* amorphous Si2N2O, reaction Si-N + NH3 → Si-NH2 + H-N of one molecule with one Si-N bond, at one 1.75 Å bond picked as typical, with the attacked Si bonded to 4 N, and the leaving N to 3 Si at angles of 90° and 151° to the bond, with the molecule beside it, before it reacts: r2SCAN+rVV10 (remark: a learned potential made the glass; other bonds change too) q_Bader(attacked Si) 3.10 e, Bader charge on the leaving N atom -2.29 e, Bader charge on the N atom of the molecule -1.45 e, AIM charge on the hydrogen atom being transferred 0.46 e
* amorphous Si40C44H60 (SiC:H, [H] = 42 at.%), reaction Si-C + H2 → Si-H + H-C of one molecule with one Si-C bond, at one 2.1 Å bond picked for a low product, with the attacked Si bonded to 4 C, and the leaving C to 4 Si at angles of 98°, 109° and 128° to the bond, at the transition state: r2SCAN+rVV10 (remark: the glass is a bond-switching model; other bonds change too) q_Bader(attacked Si) 2.58 e, Bader charge on the leaving C atom -2.48 e, partial charge (Bader) on the attacking H of the molecule -0.34 e, AIM charge on the hydrogen atom being transferred 0.05 e